compound & symmetry & system & theory & mean distance from Ca to its 10 nearest neighbours [Å] \\
\hline
barium calcium oxide BaCaO4 & Cmme & superlattice with a 2 + 2 repeat & hybrid DFT (HSE06) & 2.569 \\